First-principles data

* Na2AuCoO4 in Pm, +1% biaxial strain in the (100) plane: CHGNet 0.3.0 (machine-learned potential) strain energy per atom 0.508 meV per atom, ⟨σ_∥⟩ (tension positive) 0.554 GPa
* wurtzite InSb, uniaxial [0001] strain of +2.4%, laterally clamped: DFT (PBEsol) strain energy per atom 5.128 meV per atom, uniaxial stress (tension positive) 1.948 GPa
* Al2Ti2O7 in C2/c, uniaxial strain ε = +2.25% along [001]: PET-OMAD-S (machine-learned potential) strain energy per atom 0.080 meV per atom, uniaxial stress (tension positive) -0.057 GPa
* L12 Fe3Ga, uniaxial strain ε = -0.75% along [111]: PET-OMat-S (machine-learned potential) strain energy per atom 0.551 meV per atom, uniaxial stress (tension positive) -1.963 GPa
* PbTi3O7 in P21/m, uniaxial strain ε = +1.5% along [010]: GFN1-xTB (tight binding) strain energy per atom 1.311 meV per atom, uniaxial stress (tension positive) 2.595 GPa
* CBrN in Pmmn, -1.6% biaxial strain in the (010) plane: r2SCAN+D3(BJ) strain energy per atom 1.489 meV per atom, ⟨σ_∥⟩ (tension positive) -0.731 GPa
* Sn8S4SeTe3 in C2/m, uniaxial strain ε = -1% along [001]: GAM strain energy per atom 0.312 meV per atom, uniaxial stress (tension positive) -0.347 GPa
* RbVBr3 in P63/mmc, +1.5% uniaxial strain along [1-100]: MACE-MPA-0 (machine-learned potential) strain energy per atom 0.520 meV per atom, uniaxial stress (tension positive) 0.331 GPa
* Li5NBr2 in Immm, biaxially strained by -1.5% in the (001) plane: DFT (r2SCAN) strain energy per atom 2.215 meV per atom, ⟨σ_∥⟩ (tension positive) -1.240 GPa
* RuGa2 in Fddd, biaxially strained by -0.5% in the (001) plane: DFT (r2SCAN) strain energy per atom 0.813 meV per atom, ⟨σ_∥⟩ (tension positive) -1.575 GPa
* K3NaNb4O12 in Im-3m, biaxially strained by -2.4% in the (111) plane: PET-OMat-S (machine-learned potential) strain energy per atom 14.66 meV per atom, ⟨σ_∥⟩ (tension positive) -7.506 GPa
* KNaSr2Cl6 in R3, biaxially strained by -1.6% in the (10-10) plane: DFT (r2SCAN) strain energy per atom 1.644 meV per atom, ⟨σ_∥⟩ (tension positive) -0.436 GPa
* BiTeS in C2/m, -1% biaxial strain in the (001) plane: DFT (PBEsol) strain energy per atom 1.340 meV per atom, ⟨σ_∥⟩ (tension positive) -0.729 GPa
* ScHSSe in Cmc21, biaxially strained by +1% in the (010) plane: PET-MAD-S 1.6+D3(BJ) (machine-learned potential) strain energy per atom 1.395 meV per atom, ⟨σ_∥⟩ (tension positive) 1.032 GPa
* Hf3ZrPd4Ge4 in Pm, biaxially strained by +1% in the (001) plane: DFT (PBEsol) strain energy per atom 2.966 meV per atom, ⟨σ_∥⟩ (tension positive) 2.835 GPa
* SrO2 in C2/c, sheared by +1.5% between the [010] and [001] axes: DFT (r2SCAN) strain energy per atom 0.345 meV per atom, shear stress σ_s 0.477 GPa
* YMn3Ga9 in C2/m, uniaxial strain ε = +3% along [001]: PET-OMat-S (machine-learned potential) strain energy per atom 4.381 meV per atom, uniaxial stress (tension positive) 2.925 GPa
* RuIrNi3Al5 in P4mm, biaxially strained by +2% in the (001) plane: DFT (PBEsol) (remark: doubtful) strain energy per atom 6.254 meV per atom
* NbV2Ge6 in C222, -2.25% (010) biaxial strain, out-of-plane dimension fixed: SevenNet-0 (machine-learned potential) strain energy per atom 18.42 meV per atom, ⟨σ_∥⟩ (tension positive) -9.112 GPa
* SmB5C in P4mm, biaxially strained by +1% in the (001) plane: SevenNet-l3i5 (machine-learned potential) strain energy per atom 2.120 meV per atom, ⟨σ_∥⟩ (tension positive) 3.443 GPa
* Ag2HgSiS3Te in Cm, biaxially strained by -2% in the (010) plane: DFT (PBEsol) strain energy per atom 5.059 meV per atom, ⟨σ_∥⟩ (tension positive) -1.674 GPa
* C6N4 in P21/c, +1.6% (010) biaxial strain, out-of-plane dimension fixed: SevenNet-l3i5+D3(BJ) (machine-learned potential) strain energy per atom 0.550 meV per atom, ⟨σ_∥⟩ (tension positive) 0.342 GPa
* PdCuSn4 in P4/mmm, uniaxial strain ε = -0.75% along [001]: PET-OMat-S (machine-learned potential) strain energy per atom 0.148 meV per atom, uniaxial stress (tension positive) -0.284 GPa
* Sn2Ge2Si3 in R3m, +1.6% (0001) biaxial strain, out-of-plane dimension fixed: DFT (PBEsol) strain energy per atom 5.575 meV per atom, ⟨σ_∥⟩ (tension positive) 2.348 GPa
* Ga4Al2PSb5 in P3m1, +2.25% uniaxial strain along [1-100], other dimensions held: DFT (PBEsol) strain energy per atom 3.876 meV per atom, uniaxial stress (tension positive) 2.157 GPa
* NbAs in I41md, -1.5% uniaxial strain along [110]: PET-OMat-S (machine-learned potential) strain energy per atom 4.005 meV per atom, uniaxial stress (tension positive) -4.746 GPa
* beta-PbO2, sheared by +3% between the [001] and [110] axes: MS1 strain energy per atom 1.659 meV per atom, shear stress σ_s 1.224 GPa
* Y3Co2Sn3 in C2/m, biaxially strained by -2.25% in the (001) plane: MACE-MPA-0 (machine-learned potential) strain energy per atom 10.83 meV per atom, ⟨σ_∥⟩ (tension positive) -3.473 GPa
* Y3PdZn2 in P4/mmm, -2.4% uniaxial strain along [001]: PET-OMat-S (machine-learned potential) strain energy per atom 2.931 meV per atom, uniaxial stress (tension positive) -1.771 GPa
* LaAg3Sb2 in P-3m1, sheared by +1.12% between the [1-100] and [11-20] axes: vdW-DF2 strain energy per atom 0.333 meV per atom, shear stress σ_s 0.296 GPa
* Sr2HgAsSb in Cmc21, +1% (001) biaxial strain, out-of-plane dimension fixed: PET-OMAD-S (machine-learned potential) strain energy per atom 1.880 meV per atom, ⟨σ_∥⟩ (tension positive) 0.982 GPa
* LiCuAg3Zn4 in Imm2, biaxially strained by +1% in the (010) plane: PET-OMat-S (machine-learned potential) strain energy per atom 1.197 meV per atom, ⟨σ_∥⟩ (tension positive) 1.253 GPa